## V3MnC2 [Pc]
r2SCAN results
bulk modulus B0: 208 GPa

## KFeO2 [Fdd2]
r2SCAN results
bulk modulus B0: 53 GPa

## RbFe5Ti5F36 [P2/m]
r2SCAN+U results
bulk modulus B0: 12 GPa

## Cu8In6RhSnO16 [P-1]
r2SCAN results
bulk modulus B0: 141 GPa

## (KrF2)2·HF [Cm]
r2SCAN+rVV10 results
bulk modulus B0: 16 GPa

## ramsdellite manganese dioxide
r2SCAN+U results
bulk modulus B0: 148 GPa
expt.: MnO2 (pyrolusite, P42/mnm): bulk modulus 260 GPa (isothermal)

## Co3Pt7 [C2/m]
r2SCAN results
bulk modulus B0: 241 GPa

## FePd2Ag [P4/mmm]
r2SCAN results
bulk modulus B0: 158 GPa